Computed values

PbHg2 (Fd-3m, No. 227)
functional: PBE
remark: doubtful: the k-mesh, or the interpolation on it, may be too coarse
density of states within about 0.2 eV of the Fermi level: 0.568 states/eV per atom

beta-In2Se3
functional: LDA
density of states within about 0.2 eV of the Fermi level: 0.095 states/eV per atom

Rb2CrF6 (Fm-3m)
functional: PBEsol
remark: doubtful: the average over energy may be far from the value at the Fermi level itself, and can even change the other way
density of states within about 0.2 eV of the Fermi level: 0.832 states/eV per atom

Ru2SrPbO6 (P4mm, No. 99), constrained to the PbSrSn2O6 lattice
functional: PBE
density of states within about 0.2 eV of the Fermi level: 0.419 states/eV per atom
spin polarisation near the Fermi level: -41.88 %

AgAu2Ge (Amm2, No. 38), constrained to the Au2AgSn lattice
functional: PBEsol
density of states within about 0.2 eV of the Fermi level: 0.370 states/eV per atom

NiSi (Pnma, No. 62), constrained to the NiGe lattice
functional: PBEsol
density of states within about 0.2 eV of the Fermi level: 0.341 states/eV per atom

GeSiCSn (Cm, No. 8), +1.5% biaxial strain in (100), no Poisson relaxation
functional: PBE
density of states within about 0.2 eV of the Fermi level: 0.308 states/eV per atom
energy relative to the unstrained cell: 3.596 meV/atom
mean in-plane stress, positive in tension: 2.022 GPa

PtAgCuAl (Pmmm), +2% biaxial strain in the (001) plane, other dimensions held
functional: PBE
density of states within about 0.2 eV of the Fermi level: 0.390 states/eV per atom
mean Fermi velocity: 6.779 10⁵ m/s
energy relative to the unstrained cell: 12.17 meV/atom
mean in-plane stress, positive in tension: 6.168 GPa

RuAl2 (Fm-3m, No. 225)
functional: PBEsol
density of states within about 0.2 eV of the Fermi level: 0.417 states/eV per atom
mean Fermi velocity: 7.586 10⁵ m/s
shear modulus (Hill average): 43.16 GPa
Young's modulus (Hill average): 117.0 GPa
elastic constant C11: 193.6 GPa
elastic constant C12: 105.8 GPa

Cu2SiP2 (Pmmm, No. 47), pressure: 5 GPa
functional: r2SCAN
remark: doubtful
density of states within about 0.2 eV of the Fermi level: 0.351 states/eV per atom

MoKCsF6 (F-43m, No. 216)
functional: PW91
density of states within about 0.2 eV of the Fermi level: 0.819 states/eV per atom
spin polarisation near the Fermi level: 100 %
largest spin moment on one atom: 1.635 μB

Ta3ZrSi4 (Pmm2, No. 25)
functional: LDA
density of states within about 0.2 eV of the Fermi level: 0.446 states/eV per atom

Mo2N (I41/amd), +0.75% uniaxial strain along [100]
functional: PBEsol
density of states within about 0.2 eV of the Fermi level: 0.613 states/eV per atom
energy relative to the unstrained cell: 0.059 meV/atom
uniaxial stress, positive in tension: 4.690 GPa

ReWS4 (Cm, No. 8), +3% biaxial strain in (100), no Poisson relaxation
functional: PBE+D3(BJ)
remark: doubtful: the average over energy may be far from the value at the Fermi level itself, and can even change the other way
density of states within about 0.2 eV of the Fermi level: 0.511 states/eV per atom

VAlAs2Br2 (I-4m2, No. 119), (001) biaxial strain, ε = +2%
functional: PBEsol
remark: doubtful
density of states within about 0.2 eV of the Fermi level: 1.036 states/eV per atom
energy relative to the unstrained cell: 8.313 meV/atom
mean in-plane stress, positive in tension: 2.730 GPa

ScSbSeTe2 (R3m, No. 160)
functional: LDA (VWN)
remark: doubtful
density of states within about 0.2 eV of the Fermi level: 0.023 states/eV per atom